{"compound": "reaction B(CH₃)₃(g) + Si₂H₆(g) → CH₃B(CH₃)SiH₃(g) + SiH₃CH₃(g)", "method": "transition-state theory with Eckart tunneling on ωB97M-V//ωB97X-D3(BJ)", "remark": "not checked against measurements", "high-pressure-limit log₁₀(reaction efficiency per collision) at 100 °C": -29.0, "high-pressure-limit log₁₀(reaction efficiency per collision) at 200 °C": -24.1, "high-pressure-limit log₁₀(reaction efficiency per collision) at 300 °C": -20.9, "high-pressure-limit log₁₀(reaction efficiency per collision) at 400 °C": -18.6}
{"compound": "TiN(100) (clean surface)", "system": "reaction MoOF4 → MoOF3* + F* at a full inhibitor layer of acetylacetone (enol) (bound by Hacac → C5H7O2* + ½ H2; 3.4 per nm²), less one molecule per cell,, 1.78 nm² surface unit cell, gas-phase pressure of 10 Pa", "method": "transition-state theory on optB88-vdW//r2SCAN+rVV10", "remark": "not checked against measurements; its electronic state is in doubt; with estimated vibrations", "log10 of the reaction probability at 400 °C": 0.0}
{"compound": "β-Si₃N₄(0001) surface terminated with 6.0 OH nm⁻² and 6.0 NH nm⁻²", "system": "reaction O-H* + MoOF4 → O-MoOF3* + HF, 1.50 nm² surface unit cell, gas-phase pressure of 10 Pa", "method": "transition-state theory on HSE06-D3(BJ)//r2SCAN+rVV10", "remark": "r2SCAN+rVV10 missed its lab check on sticking probabilities; from a constrained structure, not a true saddle; the slab has a lower form; with estimated vibrations", "log10 of the reaction probability at 250 °C": -5.7}
{"compound": "vapor-phase conversion of SiH₂I₂ and SiH₂Cl₂ into SiHClI₂ and SiH₃Cl by exchange of ligands", "method": "transition-state theory with Eckart tunneling on ωB97M-V//ωB97X-D3(BJ)", "remark": "not checked against measurements", "high-pressure-limit log₁₀(reaction efficiency per collision) at 100 °C": -29.5, "high-pressure-limit log₁₀(reaction efficiency per collision) at 200 °C": -24.4, "high-pressure-limit log₁₀(reaction efficiency per collision) at 300 °C": -21.1, "high-pressure-limit log₁₀(reaction efficiency per collision) at 400 °C": -18.8}
{"compound": "amorphous Si₂N₂O functionalized with NH₂ at 1.7/nm², OH at 3.4/nm² and NH at 3.4/nm²", "system": "reaction O-H* + Hf(NEtMe)4 → O-Hf(NEtMe)3* + HNEtMe (Hf(NEtMe)4 = tetrakis(ethylmethylamido)hafnium), 1.18 nm² surface unit cell, gas-phase pressure of 10 Pa", "method": "transition-state theory on optB88-vdW//r2SCAN+rVV10", "remark": "r2SCAN+rVV10 missed its lab check on sticking probabilities; an upper limit; its edge-sharing tetrahedra may be unusually reactive; no saddle was found; one patch of a glass that a learned potential made; the slab has a lower form", "log10 of the reaction probability at 250 °C": 0.0}
{"compound": "amorphous TiO₂ with 4.1 OH/nm²", "system": "reaction O-H* + Ti(NMe2)4 → O-Ti(NMe2)3* + HNMe2 (Ti(NMe2)4 = tetrakis(dimethylamido)titanium), 1.46 nm² surface unit cell, gas-phase pressure of 10 Pa", "method": "transition-state theory on optB88-vdW//r2SCAN+rVV10", "remark": "r2SCAN+rVV10 missed its lab check on sticking probabilities; an upper limit; no saddle was found; one patch of a glass that a learned potential made", "log10 of the reaction probability at 250 °C": 0.0}
{"compound": "AlN(0001) slab in which three of every four top aluminum atoms carry NH₂ and the fourth carries NH₃", "system": "reaction N-H* + Ru(acac)2(CO)2 → N-Ru(acac)(CO)2* + Hacac (Ru(acac)2(CO)2 = bis(acetylacetonato)dicarbonylruthenium), 1.00 nm² surface unit cell, gas-phase pressure of 10 Pa", "method": "transition-state theory on rev-vdW-DF2//r2SCAN+rVV10", "remark": "this method missed its lab check on sticking probabilities; a higher saddle may lie on the way; no saddle was found; the polar slab has an unscreened field", "log10 of the reaction probability at 250 °C": -12.9}
{"compound": "gas-phase reaction TiCl₄ + HI → TiCl₃I + HCl", "method": "transition-state theory with Eckart tunneling on ωB97M-V//ωB97X-D3(BJ)", "remark": "this method missed its lab check on rates", "high-pressure-limit log₁₀(reaction efficiency per collision) at 100 °C": -13.5, "high-pressure-limit log₁₀(reaction efficiency per collision) at 200 °C": -11.2, "high-pressure-limit log₁₀(reaction efficiency per collision) at 300 °C": -9.8, "high-pressure-limit log₁₀(reaction efficiency per collision) at 400 °C": -8.7}
{"compound": "protolysis reaction IrF₆(g) + (CH₃)₃CNH₂(g) → Ir((CH₃)₃CNH)F₅(g) + HF(g)", "method": "transition-state theory with Eckart tunneling on ωB97M-V//ωB97X-D3(BJ)", "remark": "this method missed its lab check on rates; needs a change of spin, so may be far slower; strong spin-orbit coupling is left out", "log10 of the reaction probability per collision (100 °C, quartet path, high-pressure limit)": -8.2, "log10 of the reaction probability per collision (200 °C, quartet path, high-pressure limit)": -7.3, "log10 of the reaction probability per collision (300 °C, quartet path, high-pressure limit)": -6.6, "log10 of the reaction probability per collision (400 °C, quartet path, high-pressure limit)": -6.2}
{"compound": "amorphous Al₂O₃ with 7.2 OH/nm²", "system": "reaction O-H* + Hf(NMe2)4 → O-Hf(NMe2)3* + HNMe2 (Hf(NMe2)4 = tetrakis(dimethylamido)hafnium) at a full inhibitor layer of bis(dimethylamino)dimethylsilane (bound by SiMe2(NMe2)2 + H* → SiC4H12N* + C2H7N; 1.8 per nm²), less one molecule per cell,, 1.11 nm² surface unit cell, gas-phase pressure of 10 Pa", "method": "transition-state theory on ωB97M-V//r2SCAN+rVV10", "remark": "not checked against measurements; one patch of a glass that a learned potential made; the slab has a lower form; with estimated vibrations", "log10 of the reaction probability at 250 °C": 0.0}
{"compound": "methyl-functionalized amorphous SiO₂ (model of SiOCH) with 2.8 Si-CH₃/nm² and 1.4 OH/nm²", "system": "reaction [C4H9O3P]H* + HfCl4 → [C4H9O3P]HfCl3* + HCl at a full inhibitor layer of butylphosphonic acid (bound by BuPO3H2 + OH* → PC4H10O3* + H2O; 0.7 per nm²), 1.45 nm² surface unit cell, gas-phase pressure of 10 Pa", "method": "transition-state theory on HSE06-D3(BJ)//r2SCAN+rVV10", "remark": "not checked against measurements; no saddle was found; one patch of a glass that a learned potential made; the products lie above the transition state; the slab may have a lower form; with estimated vibrations", "log10 of the reaction probability at 250 °C": 0.0}
{"compound": "the gas-phase silylation MoO2Cl2 + Si2Cl6 → MoO2(SiCl3)Cl + SiCl4", "method": "transition-state theory with Eckart tunneling on ωB97M-V//ωB97X-D3(BJ)", "remark": "not checked against measurements", "high-pressure-limit log₁₀(reaction efficiency per collision) at 100 °C": -38.3, "high-pressure-limit log₁₀(reaction efficiency per collision) at 200 °C": -31.6, "high-pressure-limit log₁₀(reaction efficiency per collision) at 300 °C": -27.1, "high-pressure-limit log₁₀(reaction efficiency per collision) at 400 °C": -24.0}
{"compound": "hydroxylated m-ZrO₂(1̄11) with 4.5 bridging OH/nm²", "system": "reaction O-H* + MoO2Cl2 → O-MoO2Cl* + HCl at a full inhibitor layer of trimethoxy(propyl)silane (bound by Si(nPr)(OMe)3 + H* → SiC5H13O2* + CH4O; 2.3 per nm²), 1.33 nm² surface unit cell, gas-phase pressure of 10 Pa", "method": "transition-state theory on rev-vdW-DF2//r2SCAN+rVV10", "remark": "not checked against measurements; no saddle was found; the products lie above the transition state; with estimated vibrations", "log10 of the reaction probability at 400 °C": -12.0}
{"compound": "gas-phase reaction Ru(tmm)(CO)2 + Si(NH2)(OSiH3)3 → RuH(NHSi(OSiH3)3)(tmm)(CO)2", "system": "second reactant: a molecular model of an amino group on oxide; surface modeled: silicon oxynitride; tmm: trimethylenemethane", "method": "transition-state theory with Eckart tunneling on ωB97M-V//ωB97X-D3(BJ)", "remark": "not checked against measurements; in ωB97M-V at 300 °C it's limited by the product's own Gibbs energy, so only an upper bound; the pair has a much lower bound form, so the molecule may stay on the site instead; a species has a lower, rearranged form; needs a change of spin, so may be far slower; a species is a high-lying triplet, not what would really form", "decadic logarithm of the fraction of reactive collisions for the singlet pathway in the infinite-pressure limit at 100 °C": -26.7, "decadic logarithm of the fraction of reactive collisions for the singlet pathway in the infinite-pressure limit at 200 °C": -22.4, "decadic logarithm of the fraction of reactive collisions for the singlet pathway in the infinite-pressure limit at 300 °C": -19.5, "decadic logarithm of the fraction of reactive collisions for the singlet pathway in the infinite-pressure limit at 400 °C": -17.5}
{"compound": "amorphous Ta₂O₅ with 4.7 OH/nm²", "system": "reaction [C2H3O2]H* + Hf(NMe2)4 → [C2H3O2]Hf(NMe2)3* + HNMe2 (Hf(NMe2)4 = tetrakis(dimethylamido)hafnium) at a full inhibitor layer of acetic acid (bound by AcOH + OH* → C2H3O2* + H2O; 3.9 per nm²), 1.27 nm² surface unit cell, gas-phase pressure of 10 Pa", "method": "transition-state theory on optB88-vdW//r2SCAN+rVV10", "remark": "not checked against measurements; an upper limit; one patch of a glass that a learned potential made; the slab has a lower form; with estimated vibrations", "log10 of the reaction probability at 250 °C": 0.0}
{"compound": "clean molybdenum (110) surface", "system": "reaction MoCl5 → MoCl4* + Cl* at a full inhibitor layer of bis(dimethylamino)dimethylsilane (bound by SiMe2(NMe2)2 → SiC6H17N2* + ½ H2; 2.0 per nm²), less one molecule per cell,, 1.54 nm² surface unit cell, gas-phase pressure of 10 Pa", "method": "transition-state theory on optB88-vdW//r2SCAN+rVV10", "remark": "not checked against measurements; an upper limit; with estimated vibrations", "log10 of the reaction probability at 400 °C": 0.0}
{"compound": "the gas-phase ligand exchange Ir(acac)(cod) + AlH3 → IrH(cod) + AlH2(acac)", "system": "acac: acetylacetonate, cod: 1,5-cyclooctadiene", "method": "transition-state theory with Eckart tunneling on ωB97M-V//ωB97X-D3(BJ)", "remark": "not checked against measurements; in ωB97M-V at 300 °C it's limited by collisions, so only an upper bound; overstated, as the saddle lies below the reactants; the pair may be trapped as a complex", "high-pressure-limit log₁₀(reaction efficiency per collision) at 100 °C": 0.0, "high-pressure-limit log₁₀(reaction efficiency per collision) at 200 °C": 0.0, "high-pressure-limit log₁₀(reaction efficiency per collision) at 300 °C": 0.0, "high-pressure-limit log₁₀(reaction efficiency per collision) at 400 °C": 0.0}
{"compound": "gas-phase oxidative addition Ru(tmm)(CO)2 + CH3CH2I → Ru(C2H5)(tmm)I(CO)2", "system": "tmm: trimethylenemethane", "method": "transition-state theory with Eckart tunneling on ωB97M-V//ωB97X-D3(BJ)", "remark": "this method missed its lab check on rates; may be far slower at low pressure; backside and radical paths weren't searched", "high-pressure-limit log₁₀(reaction efficiency per collision) at 100 °C": -14.7, "high-pressure-limit log₁₀(reaction efficiency per collision) at 200 °C": -12.9, "high-pressure-limit log₁₀(reaction efficiency per collision) at 300 °C": -11.7, "high-pressure-limit log₁₀(reaction efficiency per collision) at 400 °C": -10.8}
{"compound": "clean ruthenium (0001) surface", "system": "reaction SiH2(NEt2)2 → SiH(NEt2)2* + H* (SiH2(NEt2)2 = bis(diethylamino)silane), 1.57 nm² surface unit cell, gas-phase pressure of 10 Pa", "method": "transition-state theory on optB88-vdW//r2SCAN+rVV10", "remark": "r2SCAN+rVV10 missed its lab check on sticking probabilities; an upper limit; no saddle was found", "log10 of the reaction probability at 250 °C": 0.0}
{"compound": "gas-phase reaction Si(CH3)2(N(CH3)2)2 + Si(OCH3)(OSiH3)3 → Si(CH3)2(N(CH3)2)(OSi(OSiH3)3) + N(CH3)3", "system": "second reactant: a molecular model of a methoxy group; surface modeled: silica", "method": "transition-state theory with Eckart tunneling on ωB97M-V//ωB97X-D3(BJ)", "remark": "not checked against measurements", "high-pressure-limit log₁₀(reaction efficiency per collision) at 100 °C": -45.7, "high-pressure-limit log₁₀(reaction efficiency per collision) at 200 °C": -37.9, "high-pressure-limit log₁₀(reaction efficiency per collision) at 300 °C": -32.7, "high-pressure-limit log₁₀(reaction efficiency per collision) at 400 °C": -29.1}
{"compound": "the gas-phase protolysis HfF4 + HI → HfF3I + HF", "method": "transition-state theory with Eckart tunneling on ωB97M-V//ωB97X-D3(BJ)", "remark": "this method missed its lab check on rates", "high-pressure-limit log₁₀(reaction efficiency per collision) at 100 °C": -7.7, "high-pressure-limit log₁₀(reaction efficiency per collision) at 200 °C": -6.8, "high-pressure-limit log₁₀(reaction efficiency per collision) at 300 °C": -6.2, "high-pressure-limit log₁₀(reaction efficiency per collision) at 400 °C": -5.7}
{"compound": "vapor-phase conversion of WF₆ and AlH(CH₃)₂ into WHF₅ and Al(CH₃)₂F by exchange of ligands", "method": "transition-state theory with Eckart tunneling on ωB97M-V//ωB97X-D3(BJ)", "remark": "not checked against measurements; overstated, as the saddle lies below the reactants", "high-pressure-limit log₁₀(reaction efficiency per collision) at 100 °C": -5.2, "high-pressure-limit log₁₀(reaction efficiency per collision) at 200 °C": -5.1, "high-pressure-limit log₁₀(reaction efficiency per collision) at 300 °C": -5.0, "high-pressure-limit log₁₀(reaction efficiency per collision) at 400 °C": -4.9}
{"compound": "reaction AlF₃(g) + SiH₂Cl₂(g) → Al(SiHCl₂)F₂(g) + HF(g)", "method": "transition-state theory with Eckart tunneling on ωB97M-V//ωB97X-D3(BJ)", "remark": "not checked against measurements", "high-pressure-limit log₁₀(reaction efficiency per collision) at 100 °C": -28.3, "high-pressure-limit log₁₀(reaction efficiency per collision) at 200 °C": -23.2, "high-pressure-limit log₁₀(reaction efficiency per collision) at 300 °C": -19.9, "high-pressure-limit log₁₀(reaction efficiency per collision) at 400 °C": -17.5}
{"compound": "gas-phase ligand exchange Ru(dmpd)2 + AlH3 → RuH(dmpd) + AlH2(dmpd)", "system": "dmpd: 2,4-dimethylpentadienyl", "method": "transition-state theory with Eckart tunneling on ωB97M-V//ωB97X-D3(BJ)", "remark": "not checked against measurements; in ωB97M-V at 300 °C it's limited by the products' separation, so only an upper bound; one step's saddle wasn't found in DFT", "high-pressure-limit log₁₀(reaction efficiency per collision) at 100 °C": -20.8, "high-pressure-limit log₁₀(reaction efficiency per collision) at 200 °C": -15.7, "high-pressure-limit log₁₀(reaction efficiency per collision) at 300 °C": -12.3, "high-pressure-limit log₁₀(reaction efficiency per collision) at 400 °C": -9.9}
{"compound": "gas-phase abstraction Cu(iPr-amd) + CH3 → Cu(CH3CH(CH3)NC(CH3)NC(CH3)CH3) + CH4", "system": "iPr-amd: N,N'-diisopropylacetamidinate", "method": "transition-state theory with Eckart tunneling on ωB97M-V//ωB97X-D3(BJ)", "remark": "not checked against measurements; overstated, as the saddle lies below the reactants", "high-pressure-limit log₁₀(reaction efficiency per collision) at 100 °C": -1.0, "high-pressure-limit log₁₀(reaction efficiency per collision) at 200 °C": -1.7, "high-pressure-limit log₁₀(reaction efficiency per collision) at 300 °C": -2.2, "high-pressure-limit log₁₀(reaction efficiency per collision) at 400 °C": -2.4}
{"compound": "oxidative addition reaction CoCl₂ + HCl → CoHCl₃ in the gas phase", "method": "transition-state theory with Eckart tunneling on ωB97M-V//ωB97X-D3(BJ)", "remark": "this method missed its lab check on rates; in ωB97M-V at 300 °C it's limited by the product's own Gibbs energy, so only an upper bound; spin-contaminated; a species has a lower, rearranged form; needs a change of spin, so may be far slower; may be far slower at low pressure; a path in another spin may be far faster", "log10 of the reaction probability per collision (100 °C, doublet path, high-pressure limit)": -36.1, "log10 of the reaction probability per collision (200 °C, doublet path, high-pressure limit)": -29.1, "log10 of the reaction probability per collision (300 °C, doublet path, high-pressure limit)": -24.4, "log10 of the reaction probability per collision (400 °C, doublet path, high-pressure limit)": -21.2}
{"compound": "the gas-phase ligand exchange Rh(CH2CHCHCH2)Cp + AlH3 → RhH(CH2CHCHCH2) + AlH2Cp", "method": "transition-state theory with Eckart tunneling on ωB97M-V//ωB97X-D3(BJ)", "remark": "not checked against measurements; in ωB97M-V at 300 °C it's limited by the products' separation, so only an upper bound; one step's saddle wasn't found in DFT", "high-pressure-limit log₁₀(reaction efficiency per collision) at 100 °C": -18.6, "high-pressure-limit log₁₀(reaction efficiency per collision) at 200 °C": -14.1, "high-pressure-limit log₁₀(reaction efficiency per collision) at 300 °C": -11.2, "high-pressure-limit log₁₀(reaction efficiency per collision) at 400 °C": -9.2}
{"compound": "clean copper (100) surface", "system": "reaction MoOCl4 → MoOCl3* + Cl*, 1.01 nm² surface unit cell, gas-phase pressure of 10 Pa", "method": "transition-state theory on rev-vdW-DF2//r2SCAN+rVV10", "remark": "this method missed its lab check on sticking probabilities; an upper limit; no saddle was found", "log10 of the reaction probability at 250 °C": 0.0}
{"compound": "clean tungsten (110) surface", "system": "reaction Hf(NO3)4 → HfN4O12* (with its ring open) at a full inhibitor layer of butanethiol (bound by BuSH → C4H9* + S* + ½ H2; 2.7 per nm²), 1.48 nm² surface unit cell, gas-phase pressure of 10 Pa", "method": "transition-state theory on rev-vdW-DF2//r2SCAN+rVV10", "remark": "not checked against measurements; an upper limit; with estimated vibrations", "log10 of the reaction probability at 250 °C": 0.0}
{"compound": "vapor-phase conversion of SiCl₄ and SiH₂I₂ into SiCl₃I and SiH₂ClI by exchange of ligands", "method": "transition-state theory with Eckart tunneling on ωB97M-V//ωB97X-D3(BJ)", "remark": "not checked against measurements", "high-pressure-limit log₁₀(reaction efficiency per collision) at 100 °C": -31.2, "high-pressure-limit log₁₀(reaction efficiency per collision) at 200 °C": -25.8, "high-pressure-limit log₁₀(reaction efficiency per collision) at 300 °C": -22.2, "high-pressure-limit log₁₀(reaction efficiency per collision) at 400 °C": -19.7}
{"compound": "gas-phase oxidative addition Rh(C2H4)2(acac) + HCl → RhH(C2H4)2(acac)Cl", "system": "acac: acetylacetonate", "method": "transition-state theory with Eckart tunneling on ωB97M-V//ωB97X-D3(BJ)", "remark": "this method missed its lab check on rates; may be far slower at low pressure", "high-pressure-limit log₁₀(reaction efficiency per collision) at 100 °C": -12.9, "high-pressure-limit log₁₀(reaction efficiency per collision) at 200 °C": -11.0, "high-pressure-limit log₁₀(reaction efficiency per collision) at 300 °C": -9.7, "high-pressure-limit log₁₀(reaction efficiency per collision) at 400 °C": -8.8}
{"compound": "vapor-phase conversion of TiI₄ and Zn(C₂H₅)₂ into Ti(C₂H₅)I₃ and Zn(C₂H₅)I by exchange of ligands", "method": "transition-state theory with Eckart tunneling on ωB97M-V//ωB97X-D3(BJ)", "remark": "not checked against measurements; part of the path wasn't followed, so the barrier may be higher; overstated, as the saddle lies below the reactants", "high-pressure-limit log₁₀(reaction efficiency per collision) at 100 °C": -5.4, "high-pressure-limit log₁₀(reaction efficiency per collision) at 200 °C": -5.5, "high-pressure-limit log₁₀(reaction efficiency per collision) at 300 °C": -5.6, "high-pressure-limit log₁₀(reaction efficiency per collision) at 400 °C": -5.6}